Q: What does DFT-PBEsol give for LaPtAuGa2 (P4/nmm)?
A: The formation energy per atom is -0.9 eV atom⁻¹.

Q: What does DFT-HSE06 give for Mg2ZrRu4Ge (P4/mmm)?
A: The formation energy per atom is -0.4 eV atom⁻¹.

Task: estimate the DFT-r2SCAN result for Fe5Ni6Si (C2/m).
Answer: formation energy per atom -0.2 eV atom⁻¹

Q: What does DFT-r2SCAN give for CoNiP (P4/nmm)?
A: The formation energy per atom is -0.5 eV atom⁻¹.